DFT results

Task: estimate the r²SCAN result for HfPd2Zn (space group I4/mmm, #139).
Answer: plasma energy ħω_p 2.47 eV, rms band velocity at the Fermi level 3.88 ×10⁵ m/s, ρλ 38.4 ×10⁻¹⁶ Ω m², minimum plasma energy ħω_p 2.30 eV, ħω_p (max) 2.55 eV and ρλ product along the best axis 31.7 ×10⁻¹⁶ Ω m²

Task: estimate the r²SCAN result for C4HfZr5 (space group C2/m, #12).
Answer: plasma energy ħω_p 2.33 eV, rms band velocity at the Fermi level 2.92 ×10⁵ m/s, ρλ 30.1 ×10⁻¹⁶ Ω m², minimum plasma energy ħω_p 1.66 eV, ħω_p (max) 3.12 eV and ρλ product along the best axis 18.3 ×10⁻¹⁶ Ω m²

Q: What does r²SCAN give for AgAu2Y (space group Fm-3m, #225)?
A: The plasma energy ħω_p is 6.50 eV, the rms band velocity at the Fermi level is 8.01 ×10⁵ m/s and the ρλ is 10.2 ×10⁻¹⁶ Ω m².

Q: What does r²SCAN give for Co9MnV2 (space group P4/mmm, #123)?
A: The plasma energy ħω_p is 3.75 eV, the rms band velocity at the Fermi level is 2.64 ×10⁵ m/s, the ρλ is 10.7 ×10⁻¹⁶ Ω m², the minimum plasma energy ħω_p is 2.87 eV, the ħω_p (max) is 4.12 eV and the ρλ product along the best axis is 8.64 ×10⁻¹⁶ Ω m².

Q: What does r²SCAN give for Ca7Mg2Sr2 (space group C2/m, #12)?
A: The plasma energy ħω_p is 2.56 eV, the rms band velocity at the Fermi level is 3.11 ×10⁵ m/s, the ρλ is 25.4 ×10⁻¹⁶ Ω m², the minimum plasma energy ħω_p is 2.18 eV, the ħω_p (max) is 2.83 eV and the ρλ product along the best axis is 21.6 ×10⁻¹⁶ Ω m².

Q: What does r²SCAN give for GaRuSc2 (space group P4/mmm, #123)?
A: The plasma energy ħω_p is 4.77 eV, the rms band velocity at the Fermi level is 6.24 ×10⁵ m/s, the ρλ is 14.3 ×10⁻¹⁶ Ω m², the minimum plasma energy ħω_p is 4.51 eV, the ħω_p (max) is 5.26 eV and the ρλ product along the best axis is 12.7 ×10⁻¹⁶ Ω m².

Q: What does r²SCAN give for BiCo5Zr12 (space group Immm, #71)?
A: The plasma energy ħω_p is 1.70 eV, the rms band velocity at the Fermi level is 1.76 ×10⁵ m/s, the ρλ is 33.0 ×10⁻¹⁶ Ω m², the minimum plasma energy ħω_p is 1.66 eV, the ħω_p (max) is 1.76 eV and the ρλ product along the best axis is 31.1 ×10⁻¹⁶ Ω m².

Task: estimate the r²SCAN result for Ca2IrNPd (space group P4/mmm, #123).
Answer: plasma energy ħω_p 4.61 eV, rms band velocity at the Fermi level 6.81 ×10⁵ m/s, ρλ 16.5 ×10⁻¹⁶ Ω m², minimum plasma energy ħω_p 2.68 eV, ħω_p (max) 7.03 eV and ρλ product along the best axis 7.65 ×10⁻¹⁶ Ω m²

Task: estimate the r²SCAN result for AsS3Ta3 (space group P63/m, #176).
Answer: plasma energy ħω_p 2.23 eV, rms band velocity at the Fermi level 3.27 ×10⁵ m/s, ρλ 35.9 ×10⁻¹⁶ Ω m², minimum plasma energy ħω_p 1.33 eV, ħω_p (max) 3.37 eV and ρλ product along the best axis 15.9 ×10⁻¹⁶ Ω m²

Task: estimate the r²SCAN result for AlAu3Ba2Sn4 (space group P-4m2, #115).
Answer: plasma energy ħω_p 4.11 eV, rms band velocity at the Fermi level 6.58 ×10⁵ m/s, ρλ 21.0 ×10⁻¹⁶ Ω m², minimum plasma energy ħω_p 2.58 eV, ħω_p (max) 4.69 eV and ρλ product along the best axis 16.5 ×10⁻¹⁶ Ω m²

Q: What does r²SCAN give for NiPtSi (space group Pnma, #62)?
A: The plasma energy ħω_p is 5.59 eV, the rms band velocity at the Fermi level is 5.48 ×10⁵ m/s, the ρλ is 10.1 ×10⁻¹⁶ Ω m², the minimum plasma energy ħω_p is 4.47 eV, the ħω_p (max) is 6.19 eV and the ρλ product along the best axis is 7.59 ×10⁻¹⁶ Ω m².

Task: estimate the r2SCAN+rVV10 result for Ag2GaSnSe4 (space group I-4).
Answer: plasma energy ħω_p 1.59 eV, rms band velocity at the Fermi level 2.17 ×10⁵ m/s, ρλ 46.7 ×10⁻¹⁶ Ω m², minimum plasma energy ħω_p 1.15 eV, ħω_p (max) 1.77 eV and ρλ product along the best axis 38.8 ×10⁻¹⁶ Ω m²

Task: estimate the r²SCAN result for Zr2Ni6Zn (space group C2/m).
Answer: plasma energy ħω_p 2.77 eV, rms band velocity at the Fermi level 2.54 ×10⁵ m/s, ρλ 17.8 ×10⁻¹⁶ Ω m², minimum plasma energy ħω_p 2.43 eV, ħω_p (max) 3.16 eV and ρλ product along the best axis 14.5 ×10⁻¹⁶ Ω m²

Task: estimate the r2SCAN+U result for Ce3HfO7 (space group Cmcm, #63).
Answer: plasma energy ħω_p 0.25 eV, rms band velocity at the Fermi level 0.15 ×10⁵ m/s, ρλ 141 ×10⁻¹⁶ Ω m², minimum plasma energy ħω_p 0.15 eV, ħω_p (max) 0.30 eV and ρλ product along the best axis 105 ×10⁻¹⁶ Ω m²

Task: estimate the r²SCAN result for Nb6MoSn (space group Pm-3).
Answer: plasma energy ħω_p 3.04 eV, rms band velocity at the Fermi level 3.21 ×10⁵ m/s and ρλ 18.2 ×10⁻¹⁶ Ω m²

Task: estimate the r2SCAN+rVV10 result for La5PdTe4 (space group I4/mmm, #139).
Answer: plasma energy ħω_p 2.65 eV, rms band velocity at the Fermi level 3.48 ×10⁵ m/s, ρλ 26.2 ×10⁻¹⁶ Ω m², minimum plasma energy ħω_p 2.50 eV, ħω_p (max) 2.72 eV and ρλ product along the best axis 24.6 ×10⁻¹⁶ Ω m²

Q: What does r²SCAN give for Au2Fe2Pd5 (space group C2/m, #12)?
A: The plasma energy ħω_p is 4.79 eV, the rms band velocity at the Fermi level is 4.87 ×10⁵ m/s, the ρλ is 14.0 ×10⁻¹⁶ Ω m², the minimum plasma energy ħω_p is 4.49 eV, the ħω_p (max) is 5.07 eV and the ρλ product along the best axis is 12.1 ×10⁻¹⁶ Ω m².

Task: estimate the r²SCAN result for Al2PdPt8 (space group C2/m, #12).
Answer: plasma energy ħω_p 3.62 eV, rms band velocity at the Fermi level 3.36 ×10⁵ m/s, ρλ 14.6 ×10⁻¹⁶ Ω m², minimum plasma energy ħω_p 3.20 eV, ħω_p (max) 3.82 eV and ρλ product along the best axis 12.4 ×10⁻¹⁶ Ω m²

Q: What does r²SCAN give for LaNb6Sn6 (space group P6/mmm, #191)?
A: The plasma energy ħω_p is 2.25 eV, the rms band velocity at the Fermi level is 4.48 ×10⁵ m/s, the ρλ is 45.0 ×10⁻¹⁶ Ω m², the minimum plasma energy ħω_p is 1.39 eV, the ħω_p (max) is 2.58 eV and the ρλ product along the best axis is 34.8 ×10⁻¹⁶ Ω m².

Task: estimate the r²SCAN result for Cd2MgO6Ru (space group P21/c, #14).
Answer: plasma energy ħω_p 1.37 eV, rms band velocity at the Fermi level 1.43 ×10⁵ m/s, ρλ 41.0 ×10⁻¹⁶ Ω m², minimum plasma energy ħω_p 1.30 eV, ħω_p (max) 1.42 eV and ρλ product along the best axis 37.7 ×10⁻¹⁶ Ω m²

Q: What does r²SCAN give for Au3Ca2MgZn4 (space group P-4m2, #115)?
A: The plasma energy ħω_p is 5.49 eV, the rms band velocity at the Fermi level is 7.28 ×10⁵ m/s, the ρλ is 12.7 ×10⁻¹⁶ Ω m², the minimum plasma energy ħω_p is 4.39 eV, the ħω_p (max) is 5.97 eV and the ρλ product along the best axis is 10.7 ×10⁻¹⁶ Ω m².

Task: estimate the r²SCAN result for CCo2GeY2 (space group Immm, #71).
Answer: plasma energy ħω_p 1.57 eV, rms band velocity at the Fermi level 2.75 ×10⁵ m/s, ρλ 60.2 ×10⁻¹⁶ Ω m², minimum plasma energy ħω_p 1.14 eV, ħω_p (max) 2.03 eV and ρλ product along the best axis 43.6 ×10⁻¹⁶ Ω m²

Q: What does r²SCAN give for CuRh2Y5 (space group I4/mcm, #140)?
A: The plasma energy ħω_p is 2.15 eV, the rms band velocity at the Fermi level is 2.69 ×10⁵ m/s, the ρλ is 30.3 ×10⁻¹⁶ Ω m², the minimum plasma energy ħω_p is 2.05 eV, the ħω_p (max) is 2.20 eV and the ρλ product along the best axis is 29.4 ×10⁻¹⁶ Ω m².

Task: estimate the r²SCAN result for CrPd3 (space group I4/mmm, #139).
Answer: plasma energy ħω_p 4.58 eV, rms band velocity at the Fermi level 3.45 ×10⁵ m/s, ρλ 9.31 ×10⁻¹⁶ Ω m², minimum plasma energy ħω_p 4.05 eV, ħω_p (max) 4.82 eV and ρλ product along the best axis 8.33 ×10⁻¹⁶ Ω m²

Q: What does r²SCAN give for InGa3 (space group Cmcm)?
A: The plasma energy ħω_p is 6.92 eV, the rms band velocity at the Fermi level is 10.7 ×10⁵ m/s, the ρλ is 11.7 ×10⁻¹⁶ Ω m², the minimum plasma energy ħω_p is 6.56 eV, the ħω_p (max) is 7.17 eV and the ρλ product along the best axis is 10.9 ×10⁻¹⁶ Ω m².

Task: estimate the r²SCAN result for Au4GaMg5 (space group P4/mmm, #123).
Answer: plasma energy ħω_p 7.97 eV, rms band velocity at the Fermi level 12.4 ×10⁵ m/s, ρλ 10.0 ×10⁻¹⁶ Ω m², minimum plasma energy ħω_p 7.41 eV, ħω_p (max) 8.24 eV and ρλ product along the best axis 9.51 ×10⁻¹⁶ Ω m²

Q: What does r²SCAN give for AgMgY3 (space group Cmcm, #63)?
A: The plasma energy ħω_p is 2.58 eV, the rms band velocity at the Fermi level is 2.81 ×10⁵ m/s, the ρλ is 22.8 ×10⁻¹⁶ Ω m², the minimum plasma energy ħω_p is 1.88 eV, the ħω_p (max) is 2.99 eV and the ρλ product along the best axis is 18.0 ×10⁻¹⁶ Ω m².

Task: estimate the r2SCAN+rVV10 result for BrCl2Ru (space group Ama2, #40).
Answer: plasma energy ħω_p 2.13 eV, rms band velocity at the Fermi level 2.72 ×10⁵ m/s, ρλ 34.8 ×10⁻¹⁶ Ω m², minimum plasma energy ħω_p 0.81 eV, ħω_p (max) 3.49 eV and ρλ product along the best axis 14.8 ×10⁻¹⁶ Ω m²

Q: What does r²SCAN give for B2Mn (space group Pmmn, #59)?
A: The plasma energy ħω_p is 2.08 eV, the rms band velocity at the Fermi level is 2.44 ×10⁵ m/s, the ρλ is 31.7 ×10⁻¹⁶ Ω m², the minimum plasma energy ħω_p is 1.96 eV, the ħω_p (max) is 2.26 eV and the ρλ product along the best axis is 28.3 ×10⁻¹⁶ Ω m².

Task: estimate the r²SCAN result for Ag14AuIn (space group Amm2, #38).
Answer: plasma energy ħω_p 7.18 eV, rms band velocity at the Fermi level 11.6 ×10⁵ m/s, ρλ 11.7 ×10⁻¹⁶ Ω m², minimum plasma energy ħω_p 6.99 eV, ħω_p (max) 7.32 eV and ρλ product along the best axis 11.3 ×10⁻¹⁶ Ω m²

Q: What does r²SCAN give for Ge2SnSr5 (space group I4/mcm, #140)?
A: The plasma energy ħω_p is 0.50 eV, the rms band velocity at the Fermi level is 1.93 ×10⁵ m/s, the ρλ is 434 ×10⁻¹⁶ Ω m², the minimum plasma energy ħω_p is 0.33 eV, the ħω_p (max) is 0.56 eV and the ρλ product along the best axis is 325 ×10⁻¹⁶ Ω m².

Q: What does r2SCAN+rVV10 give for As4Te3 (space group R-3m, #166)?
A: The plasma energy ħω_p is 0.97 eV, the rms band velocity at the Fermi level is 4.16 ×10⁵ m/s, the ρλ is 235 ×10⁻¹⁶ Ω m², the minimum plasma energy ħω_p is 0.60 eV, the ħω_p (max) is 1.11 eV and the ρλ product along the best axis is 183 ×10⁻¹⁶ Ω m².